Computed values

crystal & symmetry & theory & lowest photon energy with direct absorption coefficient α_dir ≥ 1 μm⁻¹ [eV] & computed energy difference ΔE (absorption onset minus band gap) [eV] & lowest photon energy with direct absorption coefficient α_dir ≥ 10 μm⁻¹ [eV] & direct contribution to the absorption coefficient at 589 nm [per μm] & ideal solar cell efficiency η (thickness L = 0.5 μm, direct absorption) [%] \\
\hline
Na2Ca3HfO6 & No. 12 & r2SCAN shifted to the HSE06 gap & 6.13 & 0.47 & 6.26 & 0.00 & 0.0 \\
C12H11F3N6 & No. 2 & r2SCAN+rVV10 shifted to the HSE06 gap & 4.76 & 0.01 & 4.76 & 0.00 & 0.0 \\
GeO & No. 44 & r2SCAN+rVV10 shifted to the HSE06 gap & 3.49 & 0.30 & 4.06 & 0.00 & 1.3 \\
CsAlSnF6 & No. 8 & r2SCAN shifted to the HSE06 gap & 6.29 & 0.57 & 6.34 & 0.00 & 0.0 \\
CaZrO3 & No. 127 & r2SCAN shifted to the HSE06 gap & 5.41 & 0.54 & 5.81 & 0.00 & 0.0 \\
IrBrF2 & C2/m & r2SCAN+rVV10 shifted to the HSE06 gap & 2.99 & 0.28 & 3.66 & 0.00 & 4.8 \\
KBiBeF6 & No. 11 & r2SCAN shifted to the HSE06 gap & 7.04 & 0.11 & 7.05 & 0.00 & 0.0 \\
Cs2Rb4Zn2O5 & No. 12 & r2SCAN shifted to the HSE06 gap & 3.12 & 0.13 & 4.66 & 0.00 & 3.1 \\
Pb2BiTaO6 & No. 148 & r2SCAN shifted to the HSE06 gap & 3.40 & 0.55 & 3.75 & 0.00 & 1.6 \\
C6H8Cl2N2Pd & P2/c & r2SCAN+rVV10 shifted to the HSE06 gap & 4.35 & 1.35 & 6.00 & 0.00 & 0.2 \\
ScGaAl2O6 & C2/c & r2SCAN shifted to the HSE06 gap & 5.93 & 0.29 & 6.66 & 0.00 & 0.0 \\
AcOF & No. 166 & r2SCAN shifted to the HSE06 gap & 6.08 & 0.74 & 6.87 & 0.00 & 0.0 \\
Cs2AuBr & No. 123 & r2SCAN+rVV10 shifted to the HSE06 gap & 3.21 & 0.54 & 3.39 & 0.00 & 2.2 \\
Cs3Ca2Br4Cl3 & No. 71 & r2SCAN+rVV10 shifted to the HSE06 gap & 6.09 & 0.12 & 6.57 & 0.00 & 0.0 \\
C18H24CuN2O16S2 & P-1 & r2SCAN+rVV10 shifted to the HSE06 gap & 5.39 & 1.17 & 6.06 & 0.00 & 0.0 \\
Bi5O7Br & Cmce & r2SCAN shifted to the HSE06 gap with spin–orbit coupling & 3.77 & 0.19 & 4.04 & 0.00 & 0.4 \\